compound	space group	theory	result
TlAgTeF<sub>6</sub>	P3	r2SCAN meta-GGA	average partial charge on thallium by Bader partitioning 0.92 e; average partial charge on silver by Bader partitioning 0.78 e; average partial charge on tellurium by Bader partitioning 2.76 e; average partial charge on fluorine by Bader partitioning -0.74 e
Ba4AsS2	Cmcm	r²SCAN+rVV10	average partial charge on barium by Bader partitioning 1.27 e; average partial charge on arsenic by Bader partitioning -1.92 e; average partial charge on sulfur by Bader partitioning -1.50 e
CoGaCr<sub>2</sub>O<sub>6</sub>	R3	r²SCAN+U	stiffness coefficient c<sub>11</sub> 388 GPa; stiffness coefficient c<sub>12</sub> 161 GPa; stiffness coefficient c<sub>13</sub> 150 GPa; stiffness coefficient c<sub>33</sub> 351 GPa; stiffness coefficient c<sub>44</sub> 127 GPa; stiffness coefficient c<sub>14</sub> -3.3 GPa
FeCo<sub>2</sub>Sn<sub>3</sub>	Pmma	r2SCAN meta-GGA	bulk modulus K 102 GPa